TaAs [I41md]
functional: DFT-r2SCAN
volume per atom: 17 Å³ per atom

monoclinic Al4SiO8 [C2/m]
functional: DFT-PBEsol
volume per atom: 10 Å³ per atom

orthorhombic CaNiGa4 [Cmcm]
functional: DFT-r2SCAN
volume per atom: 17 Å³ per atom

orthorhombic BaPbTi2O6 [Amm2]
functional: DFT-r2SCAN
volume per atom: 13 Å³ per atom